First-principles data

1. bare TiN(100) slab, reaction [C6H5S]* + Mo(CO)6 → [C6H5S]Mo(CO)5* + CO at a full inhibitor layer of benzenethiol (bound by PhSH → C6H5S* + ½ H2; 2.8 per nm²), less one molecule per cell,, 1.78 nm² cell, gas at 10 Pa: transition-state theory on rev-vdW-DF2//r²SCAN+rVV10 (remark: not checked against measurements; with estimated vibrations) common logarithm of the rate coefficient for the reverse process (per second) at 250 °C 9.5, log10 of the reaction probability per surface collision at 250 °C -11.5
2. low-cristobalite SiO2(101) carrying 4.9 surface-bound NH2 species per nm², bis(cyclopentadienyl)ruthenium adsorbed, 1.63 nm² cell, gas at 10 Pa: transition-state theory on optB88-vdW//r²SCAN+rVV10 (remark: not checked against measurements; the slab has a lower form; the surface is metastable, as it has a lower form) base-10 logarithm of the equilibrium fractional coverage of the intact adsorbate at 250 °C, without reactions -4.5
3. amorphous HfO2 with 6.7 OH per nm², reaction [C6H6N]* + Hf(NO3)4 → NO3* + [C6H6N]Hf(NO3)3 at a full inhibitor layer of aniline (bound by aniline + OH* → C6H6N* + H2O; 4.2 per nm²), less one molecule per cell,, 1.19 nm² cell: rev-vdW-DF2//r²SCAN+rVV10 (remark: not checked against measurements; from a constrained structure, not a true saddle; one patch of a glass that a learned potential made) E_TS − E(separated reactants) 0.39 eV, ΔE‡ (from the adsorbed state) 1.00 eV
4. clean (111) facet of Cu, reaction [C6H6N]* + TiBr4 → Br* + [C6H6N]TiBr3 at a full inhibitor layer of aniline (bound by aniline → C6H6N* + ½ H2; 5.4 per nm²), 1.48 nm² cell, gas at 10 Pa: transition-state theory on r²SCAN+rVV10 (remark: not checked against measurements; a lower path may exist; from a constrained structure, not a true saddle; with estimated vibrations) log10 of the prefactor of the reaction from the adsorbed state in s⁻¹ at 400 °C 12.7, log10 of the rate constant from the adsorbed state in s⁻¹ at 400 °C -32.8
5. bare Ru(0001), reaction Hf(NEtMe)4 → Hf(NEtMe)3* + NEtMe* (Hf(NEtMe)4 = tetrakis(ethylmethylamido)hafnium) at a full inhibitor layer of pyridine (bound by pyridine → pyridine*; 2.5 per nm²), 1.57 nm² cell, gas at 10 Pa: transition-state theory on r²SCAN+rVV10 (remark: not checked against measurements; an unconfirmed saddle; the inhibitors move aside, over an unknown barrier; with estimated vibrations) log10 of the rate constant from the adsorbed state in s⁻¹ at 250 °C -1.5
6. clean (110) facet of W, reaction [C6H6N]* + HfCp2Me2 → Me* + [C6H6N]Hf(C5H5)2Me* (HfCp2Me2 = bis(cyclopentadienyl)dimethylhafnium) at a full inhibitor layer of aniline (bound by aniline → C6H6N* + ½ H2; 2.7 per nm²), 1.48 nm² cell: rev-vdW-DF2//r²SCAN+rVV10 (remark: not checked against measurements; from a constrained structure, not a true saddle; its electronic state is in doubt) ΔE‡ (from the adsorbed state) 0.20 eV